formula  space group  method  net magnetic moment μ [μ_B/atom]
NbFe4  I4/mmm  r2SCAN  1.8